compound & symmetry & case & functional & result \\
\hline
In4AsP3 & Cm & on the lattice of In4SbP3 & SevenNet-0 (machine-learned potential) & lowest optical-branch frequency at the BZ center (negative for an imaginary mode) 54.08 cm-1 \\
rhombohedral RbScSe₂ & R3̄m & - & DFT (PBEsol) & lowest optical-branch frequency at the BZ center (negative for an imaginary mode) 77.17 cm-1; mean electronic dielectric constant ε_∞ 6.734; long-wavelength index of refraction (isotropic average) 2.595 \\
orthorhombic SnGeSi₆ & Pmm2 & 2 GPa & PET-OMAD-S (machine-learned potential) & lowest optical-branch frequency at the BZ center (negative for an imaginary mode) 58.89 cm-1 \\
orthorhombic Co₂C & Pnnm & -2.25% biaxial strain parallel to (001) & PET-OMat-S (machine-learned potential) & lowest optical-branch frequency at the BZ center (negative for an imaginary mode) 147.4 cm-1 \\
orthorhombic FrCs₃Br₄ & Cmmm & - & DFT (PBEsol) & lowest optical-branch frequency at the BZ center (negative for an imaginary mode) 22.65 cm-1; mean electronic dielectric constant ε_∞ 2.681; long-wavelength index of refraction (isotropic average) 1.637 \\
triclinic AuGaTe₂ & P1 & -0.5% biaxial strain parallel to (001) & rVV10 & lowest optical-branch frequency at the BZ center (negative for an imaginary mode) 24.31 cm-1 \\
CsNa2Bi & Pmmn & - & PET-OMAD-S (machine-learned potential) & lowest optical-branch frequency at the BZ center (negative for an imaginary mode) 37.41 cm-1 \\
γ''-NbNi₃ & - & uniaxial strain ε = -0.5% along [110] & DFT (PBEsol) & lowest optical-branch frequency at the BZ center (negative for an imaginary mode) 181.7 cm-1 \\
CsTlY2Se4 & P-6m2 & - & PET-OMAD-S (machine-learned potential) & lowest optical-branch frequency at the BZ center (negative for an imaginary mode) 36.36 cm-1; orientation-averaged phonon thermal conductivity at room temperature 1.354 W/m·K; lattice thermal conductivity perpendicular to the c axis at room temperature 1.668 W/m·K; lattice thermal conductivity in the c direction at room temperature 0.727 W/m·K; isotropic average of the lattice thermal conductivity tensor at room temperature in the absence of isotopic disorder 1.359 W/m·K \\
monoclinic Zr₂TiS₃H₃I₃ & Cm & - & rVV10 & lowest optical-branch frequency at the BZ center (negative for an imaginary mode) 96.66 cm-1 \\
monoclinic Sn₅S₂SeTe₂ & C2/m & - & MACE-MPA-0 (machine-learned potential) & lowest optical-branch frequency at the BZ center (negative for an imaginary mode) -53.89 cm-1 \\
cubic OsPdSb & F4̄3m & - & hybrid DFT (HSE06) & lowest optical-branch frequency at the BZ center (negative for an imaginary mode) 176.3 cm-1 \\